Computed values

crystal	case	functional	remark	result
amorphous mixed oxide of indium, gallium and zinc in the atomic proportions 1:3:2	O atom (bonded to 1 In, 1 Ga and 1 Zn; 3.44 Å from the defect) at interstitial H (charge +1; as a hydroxyl; nearest metals Ga at 2.5 Å, Zn at 2.6 Å, Zn at 2.6 Å, Zn at 2.7 Å and Zn at 2.7 Å)	DFT (r2SCAN)	such values missed their lab check; a learned potential made the glass	¹⁷O C_Q 2.20 MHz; asymmetry parameter η of the electric field gradient tensor 0.75
amorphous oxide of In and Ga in the atomic ratio 1:1	O atom (of a hydroxyl; neighbours Ga at 1.92 Å (which has 5 O), In at 2.21 Å (6 O), In at 2.52 Å (6 O); H at 0.969 Å; 0.97 Å from the defect) at interstitial H (charge +1; as a hydroxyl; nearest metals Ga at 2.4 Å, In at 2.6 Å, Ga at 2.9 Å, In at 3.0 Å and In at 3.2 Å)	HSE06 on r2SCAN geometries	such values missed their lab check; a learned potential made the glass	¹⁷O C_Q -6.64 MHz; asymmetry parameter η of the electric field gradient tensor 0.43
InGaZnO4 in the amorphous state	O atom (bonded to 1 In and 2 Ga at 1.85 to 2.10 Å) (the higher in coupling of 2 such), defect-free, melt-quenched sample 2	r2SCAN with semicore states	such values missed their lab check; a learned potential made the glass	¹⁷O C_Q 5.19 MHz
amorphous oxide of In and Zn in the atomic ratio 1:2	O atom (bonded to 2 In and 1 Zn at 1.97 to 2.16 Å), defect-free, melt-quenched sample 1	HSE06 on r2SCAN geometries	such values missed their lab check; a learned potential made the glass	¹⁷O C_Q 2.87 MHz
amorphous mixed oxide of indium, gallium and zinc in the atomic proportions 5:1:6	O atom (bonded to 3 In and 1 Ga; to 2 In and 1 Ga without the defect; 2.97 Å from the defect) at an O vacancy holding two H (charge +2; as one H on metal and a hydroxyl; the missing O was bonded to 1 In, 1 Ga and 1 Zn; nearest metals Zn at 1.7 Å, Ga at 2.0 Å, In at 2.8 Å, Zn at 3.3 Å and Zn at 3.3 Å)	DFT (r2SCAN)	such values missed their lab check; a learned potential made the glass	¹⁷O C_Q -4.17 MHz; asymmetry parameter η of the electric field gradient tensor 0.67
amorphous mixed oxide of indium, gallium and zinc in the atomic proportions 1:1:4	O atom (bonded to 2 In and 1 Zn; 3.78 Å from the defect) at interstitial H (charge +1; as a hydroxyl; nearest metals Zn at 2.3 Å, Zn at 2.4 Å, Zn at 2.5 Å, Zn at 2.6 Å and In at 2.7 Å)	DFT (r2SCAN)	such values missed their lab check; a learned potential made the glass	¹⁷O C_Q 5.34 MHz; asymmetry parameter η of the electric field gradient tensor 0.34
amorphous mixed oxide of indium, gallium and zinc in the atomic proportions 1:3:6	O atom (bonded to 1 In, 1 Ga and 2 Zn; 2.72 Å from the defect) at interstitial H (charge +1; as a hydroxyl; nearest metals Zn at 2.4 Å, Ga at 2.4 Å, Ga at 2.5 Å, Ga at 2.5 Å and Zn at 2.6 Å)	LAK on r2SCAN geometries	such values missed their lab check; a learned potential made the glass; includes a lasting rearrangement of the glass	¹⁷O C_Q 2.25 MHz
amorphous In-Zn oxide (In:Zn = 1:3)	O atom (bonded to 1 In and 4 Zn at 2.00 to 2.47 Å), defect-free, quenched sample 3	LAK on r2SCAN geometries	such values missed their lab check; a learned potential made the glass	¹⁷O C_Q 1.72 MHz
amorphous mixed oxide of indium, gallium and zinc in the atomic proportions 2:1:1	O atom (bonded to 2 Ga and 2 Zn; to 1 Ga and 3 Zn without the defect; 2.69 Å from the defect) at an O vacancy holding two H (charge 0; as two H on metals; the missing O was bonded to 2 Ga and 1 Zn; nearest metals Ga at 1.9 Å, Zn at 1.9 Å, Ga at 2.2 Å, Ga at 2.8 Å and In at 3.6 Å)	DFT (r2SCAN)	such values missed their lab check; a learned potential made the glass; includes a lasting rearrangement of the glass; the sign means little, as η is near 1	¹⁷O C_Q -2.28 MHz; asymmetry parameter η of the electric field gradient tensor 0.90
amorphous mixed oxide of indium, gallium and zinc in the atomic proportions 1:1:2	O atom (bonded to 2 In and 2 Ga at 1.87 to 2.50 Å), defect-free, melt-quenched sample 1	DFT (r2SCAN)	such values missed their lab check; a learned potential made the glass	¹⁷O C_Q 4.17 MHz; asymmetry parameter η of the electric field gradient tensor 0.60
amorphous mixed oxide of indium, gallium and zinc in the atomic proportions 2:2:1	O atom (bonded to 2 In and 2 Zn at 2.04 to 2.15 Å), defect-free, melt-quenched sample 5	HSE06 on r2SCAN geometries	such values missed their lab check; a learned potential made the glass	¹⁷O C_Q 4.21 MHz
amorphous oxide of Ga and Zn in the atomic ratio 1:1	O atom (bonded to 4 Zn; 3.46 Å from the defect) at an O vacancy (charge 0; the missing O was bonded to 1 Ga and 3 Zn; nearest metals Zn at 1.5 Å, Ga at 1.7 Å, Zn at 1.8 Å, Zn at 2.5 Å and Ga at 3.3 Å)	DFT (r2SCAN)	such values missed their lab check; a learned potential made the glass	¹⁷O C_Q 1.69 MHz; asymmetry parameter η of the electric field gradient tensor 0.72
amorphous mixed oxide of indium, gallium and zinc in the atomic proportions 4:2:3	O atom (bonded to 1 In, 1 Ga and 2 Zn; 3.26 Å from the defect) at interstitial H (charge +1; as a hydroxyl; nearest metals Ga at 2.4 Å, In at 2.7 Å, Ga at 2.8 Å, In at 2.8 Å and In at 2.8 Å)	LAK on r2SCAN geometries	such values missed their lab check; a learned potential made the glass	¹⁷O C_Q -2.11 MHz
amorphous oxide of In and Ga in the atomic ratio 3:1	O atom (of a hydroxyl; neighbours Ga at 1.93 Å (which has 4 O), In at 2.23 Å (6 O); H at 0.980 Å; 0.98 Å from the defect) at interstitial H (charge +1; as a hydroxyl; nearest metals Ga at 2.5 Å, In at 2.7 Å, Ga at 2.9 Å, Ga at 3.2 Å and In at 3.2 Å)	LAK on r2SCAN geometries	such values missed their lab check; a learned potential made the glass; the sign means little, as η is near 1	¹⁷O C_Q -6.00 MHz; asymmetry parameter η of the electric field gradient tensor 0.95
amorphous oxide of In and Ga in the atomic ratio 2:1	O atom (bonded to 2 In and 1 Ga; 1.62 Å from the defect) at interstitial H (charge -1; as a hydroxyl; nearest metals In at 2.4 Å, In at 2.6 Å, In at 2.7 Å, In at 2.8 Å and Ga at 3.1 Å)	LAK on r2SCAN geometries	such values missed their lab check; a learned potential made the glass; metals trap two of the electrons, and in HSE06 such forms are almost never as stable as charge +1	¹⁷O C_Q -2.78 MHz
amorphous mixed oxide of indium, gallium and zinc in the atomic proportions 3:2:1	O atom (bonded to 2 In and 1 Ga; to 3 In and 1 Ga without the defect; 2.27 Å from the defect) at an O vacancy (charge +2; the missing O was bonded to 2 In and 2 Ga; nearest metals In at 2.2 Å, Ga at 2.2 Å, Ga at 2.3 Å, In at 2.4 Å and In at 3.0 Å)	DFT (r2SCAN)	such values missed their lab check; a learned potential made the glass; includes a lasting rearrangement of the glass	¹⁷O C_Q 3.99 MHz; asymmetry parameter η of the electric field gradient tensor 0.55